DFT results

Q: What does r²SCAN+D3(BJ) give for Ge1 N8 Si5 [I-4, tetragonal] (remark: doubtful: it includes the strain energy of another functional's geometry)?
A: The ΔE_mix vs. I-43d Si3N4 and I-43d Ge3N4 is 4.248 meV/atom.